Compound	Symmetry	System	Theory	Remark	Formation energy [eV]
Nb3Ru7Ir2	P-4m2	neutral Ir vacancy, 48-atom cell, from the pure elements	r2SCAN+SOC	-	3.32
Pd$_{5}$Au$_{2}$Cu	Pbam, orthorhombic	neutral palladium-on-copper antisite defect, pure-element reservoirs, 32-atom supercell	r2SCAN+SOC	doubtful: it includes the strain energy of another functional's geometry	0.21
ZrPd14Au	P4/mmm	neutral Pd vacancy (site 2 of 5), 32-atom cell, from the pure elements	MACE-MPA-0 (machine-learned potential)	-	0.90
CdHg$_{2}$ZnTe$_{4}$	P-4m2, tetragonal	neutral mercury-on-zinc antisite defect, pure-element reservoirs, 32-atom supercell	GGA-PBEsol	-	0.46
In4GaAl3P8	Cm	neutral In vacancy (site 3 of 3), 32-atom cell, from the pure elements	PET-OMat-S+D3(BJ) (machine-learned potential)	-	2.71
CaMgIn	I4/mmm, tetragonal	neutral indium vacancy, pure-element reservoirs, 30-atom supercell	r2SCAN meta-GGA	-	1.19
Pd12AuIn3	P4/mmm	neutral Pd vacancy (site 5 of 5), 32-atom cell, from the pure elements	r2SCAN+SOC	doubtful: it includes the strain energy of another functional's geometry	1.09
La$_{2}$Ru$_{5}$Si$_{4}$	Fmmm, orthorhombic	neutral hydrogen interstitial, pure-element reservoirs, 33-atom supercell	PET-OMat-S (machine-learned potential)	-	-0.42
Ir$_{2}$Ni	Pnma, orthorhombic	neutral iridium vacancy (site 1 of 2), Ir-rich case, periodic cell with 24 atoms	GGA-PBEsol	-	1.73
ordered Si$_{0.5}$Ge$_{0.5}$	Pmm2, orthorhombic	neutral silicon vacancy (site 1 of 5), Ge-rich case, periodic cell with 64 atoms	HSE06 hybrid DFT	doubtful: it includes the strain energy of another functional's geometry	3.67
SrFe2P4	I4/mmm	neutral Sr vacancy, 28-atom cell, from the pure elements	GGA-PBEsol	-	3.52
Pt$_{5}$S$_{2}$Se$_{3}$Te$_{5}$	P3m1, trigonal	neutral tellurium vacancy (site 1 of 5), pure-element reservoirs, 60-atom supercell	MS-PBEl	doubtful: it includes the strain energy of another functional's geometry	1.84
AgAu3Cu2Sn2	Pm	neutral Ag vacancy, 32-atom cell, from the pure elements	r2SCAN+D3(BJ)	doubtful: it includes the strain energy of another functional's geometry	0.45
ordered InP$_{0.8}$Sb$_{0.2}$	Cm, monoclinic	neutral antimony-on-indium antisite defect (site 4 of 5), pure-element reservoirs, 30-atom supercell	HSE06 hybrid DFT	doubtful: it includes the strain energy of another functional's geometry	2.24
Ca2BiSb	R3m	neutral Ca vacancy (site 2 of 2), 32-atom cell, from the pure elements	GGA-PBEsol	-	2.65
Sc$_{4}$GeTeSe$_{2}$	P2/m, monoclinic	neutral scandium vacancy (next to 2 Ge, 3 Se and 1 Te), pure-element reservoirs, 32-atom supercell	optB88-vdW	doubtful: it includes the strain energy of another functional's geometry	2.13
SnGeSi8	P1	neutral Si vacancy (site 2 of 8), 30-atom cell, from the pure elements	MACE-MPA-0 (machine-learned potential)	-	1.68
La$_{8}$As$_{4}$PSe$_{3}$	R-3m, rhombohedral	neutral arsenic vacancy (site 1 of 2), pure-element reservoirs, 32-atom supercell	HSE06 hybrid DFT	doubtful: it includes the strain energy of another functional's geometry	4.11
Nb$_{3}$AlC$_{2}$N$_{2}$	P3m1, trigonal	neutral nitrogen vacancy (next to 1 Al and 3 Nb), pure-element reservoirs, 32-atom supercell	HSE06 hybrid DFT	doubtful: it includes the strain energy of another functional's geometry	2.07
InGa$_{3}$AsSb$_{3}$	Pmm2, orthorhombic	neutral indium vacancy, pure-element reservoirs, 32-atom supercell	SevenNet-l3i5 (machine-learned potential)	-	1.20
MnCr2GeS6	R3	neutral Cu interstitial, 30-atom cell, from the pure elements	MACE-MPA-0 (machine-learned potential)	-	0.39
Ti$_{5}$Ni$_{4}$P$_{4}$	P-1, triclinic	neutral nickel-on-phosphorus antisite defect, pure-element reservoirs, 26-atom supercell	BEEF-vdW	doubtful: it includes the strain energy of another functional's geometry	2.64
HfSnS2Te2	Cm	neutral Sn vacancy (next to 4 S and 2 Te), 36-atom cell, from the pure elements	HSE06 hybrid DFT	doubtful: it includes the strain energy of another functional's geometry	1.31
Pb$_{3}$Sn$_{3}$Se$_{2}$Te$_{4}$	Cm, monoclinic	neutral lead-on-tellurium antisite defect (site 2 of 4), pure-element reservoirs, 36-atom supercell	BEEF-vdW	doubtful: it includes the strain energy of another functional's geometry	1.89